{"formula": "MgS(100)/tetragonal PbTiO3(100)", "xc": "r2SCAN+rVV10 with HSE06 band edges", "valence offset (film less substrate) [eV]": 0.67, "conduction offset (film less substrate) [eV]": 1.65}
{"formula": "Cu2WS4(001)/SrBi2Ta2O9(100)", "xc": "r2SCAN+rVV10 with HSE06 band edges", "valence offset (film less substrate) [eV]": 1.59, "conduction offset (film less substrate) [eV]": 0.16}
{"formula": "InP(110)/BiSe2(100) interface", "xc": "r2SCAN+rVV10", "work of separation [J/m²]": 1.16, "shortest distance across [Å]": 2.61, "interface dipole [eV]": 0.50}
{"formula": "Co(0001)–rutile-structured RuO2(110) interface", "xc": "r2SCAN+rVV10", "spacing [Å]": 1.24}
{"formula": "P4/mmm NbRu(101) on P-3m1 BaMg2Sb2(10-11)", "xc": "r2SCAN+rVV10 with HSE06 band edges", "remark": "this method failed a lab check: a barrier's change between two metals on one substrate", "electron barrier [eV]": 0.19, "hole barrier [eV]": 0.98}
{"formula": "Nb on ZnTe(001)", "xc": "r2SCAN with HSE06 band edges", "remark": "this method failed a lab check: a barrier's change between two contacts on one III–V crystal; this method failed a lab check: a barrier's change between two nitrides or other such compounds on Si or Ge", "electron barrier [eV]": 1.25, "hole barrier [eV]": 0.71}
{"formula": "MoN/GaN(000-1)", "xc": "r2SCAN with HSE06 band edges", "remark": "this method failed its lab check", "electron barrier [eV]": 1.38, "hole barrier [eV]": 1.77}
{"formula": "ZnO–Mg0.0625Cd0.25Zn0.6875O heterointerface, (0001) orientation, at the in-plane lattice constant of ZnO", "xc": "HSE06 + spin-orbit coupling", "electron barrier from the first layer into the second [eV]": -0.462, "calculated first layer's gap [eV]": 2.472, "calculated second layer's gap [eV]": 1.968}
{"formula": "SrCN2(01-12)/cubic La2O3(110)", "xc": "r2SCAN+rVV10 with HSE06 band edges", "valence offset (film less substrate) [eV]": 1.11, "conduction offset (film less substrate) [eV]": 0.61}
{"formula": "film of LaSb(100) on Ca2SnO4(101)", "xc": "r2SCAN+rVV10 with HSE06 band edges", "remark": "this method failed a lab check: a barrier's change between two metals on one substrate", "electron barrier [eV]": 0.82, "hole barrier [eV]": 3.66}
{"formula": "CoAsS(120)/AlWO4(20-1) interface", "xc": "r2SCAN+rVV10", "work of separation [J/m²]": 0.61, "shortest distance across [Å]": 1.86, "interface dipole [eV]": -1.10}
{"formula": "CdTe(100)/YCuS2(100)", "xc": "r2SCAN+rVV10 with HSE06 band edges", "valence offset (film less substrate) [eV]": 0.64, "conduction offset (film less substrate) [eV]": -0.72}
{"formula": "Cu(110)–arsenene monolayer interface", "xc": "r2SCAN+rVV10 with HSE06 band edges", "remark": "this method failed a lab check: a barrier's change between two contacts, against spectra", "electron barrier [eV]": 0.591, "hole barrier [eV]": 1.514}
{"formula": "CdZnTe2(100) [zincblende (110)]/CdTe(110) interface", "xc": "r2SCAN+rVV10", "work of separation [J/m²]": 0.78, "shortest distance across [Å]": 2.65, "interface dipole [eV]": 0.09}
{"formula": "largely disordered MoPb on amorphous Al2O3 with 2 O/nm² between them", "xc": "r2SCAN with HSE06 band edges", "remark": "a learned potential made the glass; doubtful", "hole barrier [eV]": 4.058}
{"formula": "Ru2B3/4H-SiC(0001)", "xc": "r2SCAN", "interface energy [J/m²]": 1.03}